According to r²SCAN, a Cu dopant on a Si site (Cu$_{\mathrm{Si}}$) in zinc-blende GeSi has a nearest-neighbour Cu–Ge distance, charge state 0 of 2.30 Å, an off-center distance of the Cu dopant, charge state 0 of 0.06 Å, a nearest-neighbour Cu–Ge distance, charge state -2 of 2.28 Å and an off-center distance of the Cu dopant, charge state -2 of 0.02 Å.